Simulation summary

With HSE06, we obtain for an N vacancy near the SiO2/Si3N4 interface (a-Si3N4 side, 1.8 Å from interface 1, site with 3 Si nearest neighbors) (remark: one site in one model; a metastable level; the defect moves or rebonds away from this site; this method missed its lab check; includes rebonding) a vertical trap level ET − EV(a-Si3N4) for charge 0 → -1 of 4.29 eV, a structural relaxation energy after vertical charging, q = 0 to q = -1 of 1.95 eV, a vertical trap level ET − EV(a-Si3N4) for charge -1 → 0 of 1.04 eV, a structural relaxation energy after vertical charging, q = -1 to q = 0 of 1.30 eV and a total mass-weighted displacement, 0/-1 of 16.7 amu^½ Å.